1. Ca3AuZn8 (space group R3m): DFT-r2SCAN reflectivity at 450 nm 71 %, reflectivity at 550 nm 68 %, reflectivity at 633 nm 70 %, reflectivity at 650 nm 70 %
2. Pt2NiNb (space group Pmmn, no. 59): DFT-r2SCAN reflectivity at 450 nm 59 %, reflectivity at 550 nm 58 %, reflectivity at 633 nm 59 %, reflectivity at 650 nm 58 %
3. Ba3Ag2Zn (space group P4/mmm): DFT-r2SCAN reflectivity at 450 nm 55 %, reflectivity at 550 nm 37 %, reflectivity at 633 nm 31 %, reflectivity at 650 nm 34 %
4. Cu (space group Im-3m): DFT-r2SCAN reflectivity at 450 nm 63 %, reflectivity at 550 nm 70 %, reflectivity at 633 nm 75 %, reflectivity at 650 nm 78 %
5. GaMn3Cr2 (space group P4/mmm, no. 123): DFT-r2SCAN reflectivity at 450 nm 44 %, reflectivity at 550 nm 43 %, reflectivity at 633 nm 48 %, reflectivity at 650 nm 50 %
6. Al6Ga2Rh (space group P-62m, no. 189): DFT-r2SCAN reflectivity at 450 nm 68 %, reflectivity at 550 nm 71 %, reflectivity at 633 nm 70 %, reflectivity at 650 nm 70 %
7. AlMnY (space group Imma, no. 74): DFT-r2SCAN reflectivity at 450 nm 47 %, reflectivity at 550 nm 50 %, reflectivity at 633 nm 56 %, reflectivity at 650 nm 56 %
8. AuAg3Sr (space group I4mm, no. 107): DFT-r2SCAN reflectivity at 450 nm 61 %, reflectivity at 550 nm 71 %, reflectivity at 633 nm 66 %, reflectivity at 650 nm 64 %
9. ordered RhGe0.5Si0.5 (space group P2_1/m, no. 11): DFT-r2SCAN reflectivity at 450 nm 50 %, reflectivity at 550 nm 48 %, reflectivity at 633 nm 45 %, reflectivity at 650 nm 45 %
10. YPt3P (space group I4mm): DFT-r2SCAN reflectivity at 450 nm 52 %, reflectivity at 550 nm 41 %, reflectivity at 633 nm 57 %, reflectivity at 650 nm 58 %
11. RhCr5 (space group Cmmm, no. 65): DFT-r2SCAN reflectivity at 450 nm 50 %, reflectivity at 550 nm 51 %, reflectivity at 633 nm 55 %, reflectivity at 650 nm 55 %
12. Rh6CaGeAs3 (space group P-6m2, no. 187): DFT-r2SCAN reflectivity at 450 nm 54 %, reflectivity at 550 nm 51 %, reflectivity at 633 nm 52 %, reflectivity at 650 nm 52 %
13. Au4Pd3Sc (space group Immm, no. 71): DFT-r2SCAN reflectivity at 450 nm 59 %, reflectivity at 550 nm 58 %, reflectivity at 633 nm 53 %, reflectivity at 650 nm 53 %
14. Au3Rb2 (space group Immm, no. 71): DFT-r2SCAN reflectivity at 450 nm 43 %, reflectivity at 550 nm 42 %, reflectivity at 633 nm 36 %, reflectivity at 650 nm 36 %
15. In5PtY3 (space group P-62m, no. 189): DFT-r2SCAN reflectivity at 450 nm 53 %, reflectivity at 550 nm 49 %, reflectivity at 633 nm 57 %, reflectivity at 650 nm 57 %
16. InZnHf2 (space group I4/mmm, no. 139): DFT-r2SCAN reflectivity at 450 nm 44 %, reflectivity at 550 nm 46 %, reflectivity at 633 nm 50 %, reflectivity at 650 nm 50 %